Computed values

YLuN₂ (#164), +2.4% (0001) biaxial strain, out-of-plane dimension fixed by hybrid DFT (HSE06) => mean nearest-neighbour (NN) spacing 2.449 Å, smallest first-neighbour distance of yttrium 2.462 Å, longest center-to-vertex distance in the Y coordination polyhedron 2.464 Å
W3Se2Te4 (P-6m2), +2% biaxial strain in the (0001) plane, other dimensions held by r²SCAN+rVV10 => mean nearest-neighbour (NN) spacing 2.678 Å, smallest first-neighbour distance of selenium 2.588 Å, longest center-to-vertex distance in the Se coordination polyhedron 2.588 Å
CoPtNi₂Si₄ (#107), +2.4% (001) biaxial strain, out-of-plane dimension fixed by DFT (r2SCAN) => mean nearest-neighbour (NN) spacing 2.321 Å, smallest first-neighbour distance of nickel 2.313 Å, longest center-to-vertex distance in the Ni coordination polyhedron 2.314 Å
rhombohedral LaCuO₃, +2% axial strain along [11-20] at fixed cross-section by DFT (r2SCAN) => mean nearest-neighbour (NN) spacing 2.062 Å, smallest first-neighbour distance of lanthanum 2.467 Å
Nb₄Ru₅Al (#123), in the unit cell of Mo₄Ru₅Al by DFT (r2SCAN) => mean nearest-neighbour (NN) spacing 2.670 Å, mean distance d_avg of the 12 nearest atoms from the Nb site 2.759 Å
CdLaCuAsP (#8), in the unit cell of MgLaCuAsP by DFT (PBEsol) => mean nearest-neighbour (NN) spacing 2.580 Å, d_avg (Cd site to first-shell neighbours) 2.662 Å
AuVF₆ (#148), +3% axial strain along [0001] at fixed cross-section by hybrid DFT (HSE06) => mean nearest-neighbour (NN) spacing 1.871 Å, smallest first-neighbour distance of gold 2.491 Å, longest center-to-vertex distance in the Au coordination polyhedron 2.491 Å
GeNS₃ (#148), in the unit cell of SnNS₃ by r²SCAN+rVV10 => mean nearest-neighbour (NN) spacing 1.885 Å, mean distance d_avg of the 6 nearest atoms from the Ge site 2.689 Å
HfZrCdC (Amm2), +2.25% shear strain between [100] and [010] by DFT (r2SCAN) => mean nearest-neighbour (NN) spacing 2.396 Å, smallest first-neighbour distance of zirconium 2.243 Å, longest center-to-vertex distance in the Zr coordination polyhedron 2.331 Å
Zr3S3Se2Te (P3m1), on the lattice of Ti3S3Se2Te by rev-vdW-DF2 => mean nearest-neighbour (NN) spacing 2.614 Å, d_avg (Zr site to first-shell neighbours) 2.578 Å
ordered SrIn₀.₇₅Al₀.₂₅ (#25), +3.6% [100]/[001] shear strain by DFT (r2SCAN) => mean nearest-neighbour (NN) spacing 3.227 Å, smallest first-neighbour distance of aluminum 2.966 Å, longest center-to-vertex distance in the Al coordination polyhedron 2.966 Å
Sn₂ZrSe₅Te (#156), in the unit cell of Sn₂TiSe₅Te by r²SCAN+rVV10 => mean nearest-neighbour (NN) spacing 2.719 Å, mean distance d_avg of the 6 nearest atoms from the Zr site 2.691 Å
Cr3Al4 (I4/mmm), -2.4% biaxial strain in the (001) plane, other dimensions held by DFT (PBEsol) => mean nearest-neighbour (NN) spacing 2.477 Å, smallest first-neighbour distance of chromium 2.388 Å, longest center-to-vertex distance in the Cr coordination polyhedron 2.644 Å
Y₂Ni₃SnGe₄ (#115), in the unit cell of Y₂Ni₃AlGe₄ by DFT (r2SCAN) => mean nearest-neighbour (NN) spacing 2.486 Å, mean distance d_avg of the 8 nearest atoms from the Sn site 2.712 Å
Ni₅Cu₃In₄ (#156), in the unit cell of Ni₅Ag₃In₄ by DFT (r2SCAN) => mean nearest-neighbour (NN) spacing 2.651 Å, mean distance d_avg of the 14 nearest atoms from the Cu site 2.897 Å
CoNiAgCu (Pmm2), +1% uniaxial strain along [001], other dimensions held by DFT (PBEsol) => mean nearest-neighbour (NN) spacing 2.516 Å, smallest first-neighbour distance of copper 2.564 Å, longest center-to-vertex distance in the Cu coordination polyhedron 2.598 Å
Sc₆PtSe₂ (#189), in the unit cell of Sc₆PtTe₂ by DFT (r2SCAN) => mean nearest-neighbour (NN) spacing 2.889 Å, mean distance d_avg of the 9 nearest atoms from the Se site 3.027 Å
InSbS₂ (#160), +1.5% (0001) biaxial strain, out-of-plane dimension fixed by r²SCAN+rVV10 => mean nearest-neighbour (NN) spacing 2.786 Å, smallest first-neighbour distance of antimony 2.688 Å, longest center-to-vertex distance in the Sb coordination polyhedron 2.883 Å
YTi₂N₃ (#139), in the unit cell of YZr₂N₃ by DFT (r2SCAN) => mean nearest-neighbour (NN) spacing 2.124 Å, mean distance d_avg of the 6 nearest atoms from the Ti site 2.312 Å
Li₂CdSiTe₄ (#121), -2.25% axial strain along [001] at fixed cross-section by hybrid DFT (HSE06) => mean nearest-neighbour (NN) spacing 2.601 Å, smallest first-neighbour distance of lithium 2.692 Å, longest center-to-vertex distance in the Li coordination polyhedron 2.692 Å
Co₅Mn₂ (#12), in the unit cell of Co₅Pd₂ by DFT (PBEsol) => mean nearest-neighbour (NN) spacing 2.502 Å, mean distance d_avg of the 12 nearest atoms from the Mn site 2.564 Å
ordered GeSe₀.₅Te₀.₅, two-dimensional crystal, in-plane strain: +0.75%, biaxial by DFT (PBEsol) => mean nearest-neighbour (NN) spacing 2.596 Å, z_max − z_min of the atomic positions 2.825 Å, smallest first-neighbour distance of selenium 2.493 Å, longest center-to-vertex distance in the Se coordination polyhedron 2.685 Å
ZrMoS₂Te₂ (#187), in the unit cell of TiMoS₂Te₂ by r²SCAN+rVV10 => mean nearest-neighbour (NN) spacing 2.683 Å, mean distance d_avg of the 6 nearest atoms from the Zr site 2.912 Å
FeCoPt₂ (#123), in the unit cell of MoCoPt₂ by DFT (PBEsol) => mean nearest-neighbour (NN) spacing 2.674 Å, mean distance d_avg of the 12 nearest atoms from the Fe site 2.694 Å